In the lab, Cu2Te (hexagonal, P6/mmm) shows a density of 7.27 g/cm³. In the lab, Cu2Te (phase not stated) shows a cohesive energy of 3.18 eV per atom (heats of formation). At the DFT (r2SCAN) level, Cu2Te [P-3m1] shows a crystallographic density D_x of 7.19 g/cm³, a signed distance to the hull of all other phases (positive above) of 28 meV per atom, a cohesive energy of 3.40 eV atom⁻¹ and a D(E_F) of 0.13 per eV per atom.
At the r²SCAN+rVV10 level, SrPbCdF6 [P-3m1] shows a crystallographic density D_x of 6.30 g/cm³, a signed distance to the hull of all other phases (positive above) of 20 meV per atom and a cohesive energy of 4.41 eV atom⁻¹.
According to r²SCAN+rVV10, LiBiTeSe [R3m] has a crystallographic density D_x of 6.60 g/cm³, a signed distance to the hull of all other phases (positive above) of 36 meV per atom and a cohesive energy of 3.05 eV atom⁻¹.
At the DFT (r2SCAN) level, Lu2NiSb2 [P-4m2] shows a crystallographic density D_x of 9.25 g/cm³, a signed distance to the hull of all other phases (positive above) of 35 meV per atom, a cohesive energy of 4.70 eV atom⁻¹ and a D(E_F) of 0.15 per eV per atom.
At the DFT (r2SCAN) level, NaNi6In13 [I-4m2] shows a crystallographic density D_x of 7.96 g/cm³, a signed distance to the hull of all other phases (positive above) of 59 meV per atom, a cohesive energy of 3.16 eV atom⁻¹ and a D(E_F) of 0.37 per eV per atom.
At the DFT (r2SCAN) level, Ca2Hf3ZrC4O2 [Pmma] shows a crystallographic density D_x of 8.37 g/cm³, a signed distance to the hull of all other phases (positive above) of 94 meV per atom, a cohesive energy of 7.11 eV atom⁻¹ and a D(E_F) of 0.10 per eV per atom.
According to DFT (r2SCAN), Ta4N5 [I4/m] has a crystallographic density D_x of 13.12 g/cm³, a signed distance to the hull of all other phases (positive above) of 52 meV per atom, a cohesive energy of 7.47 eV atom⁻¹ and a D(E_F) of 0.16 per eV per atom.
According to r²SCAN+D4, Bi3SbS6 [P21/m] has a crystallographic density D_x of 6.12 g/cm³ and a signed distance to the hull of all other phases (positive above) of 20 meV per atom.
At the r²SCAN+rVV10 level, Na17CaMg18RhBi17 [Pmm2] shows a crystallographic density D_x of 4.94 g/cm³, a signed distance to the hull of all other phases (positive above) of 63 meV per atom and a cohesive energy of 2.38 eV atom⁻¹.
At the DFT (r2SCAN) level, CoBe4Si [F-43m] shows a crystallographic density D_x of 4.08 g/cm³, a signed distance to the hull of all other phases (positive above) of 24 meV per atom, a cohesive energy of 4.25 eV atom⁻¹ and a D(E_F) of 0.27 per eV per atom.
At the DFT (r2SCAN) level, Zn4TiGe2SiN8 [P2] shows a crystallographic density D_x of 5.49 g/cm³, a signed distance to the hull of all other phases (positive above) of 21 meV per atom and a cohesive energy of 4.47 eV atom⁻¹.
When AlF3 (R-3c) is measured, the density is 3.197 g/cm³ (293 K) and the cohesive energy is 2067.5 kJ/mol (298 K, standard enthalpy of atomisation). At the DFT (r2SCAN) level, AlF3 [Cmcm] shows a crystallographic density D_x of 2.86 g/cm³, a signed distance to the hull of all other phases (positive above) of 8 meV per atom and a cohesive energy of 5.42 eV atom⁻¹.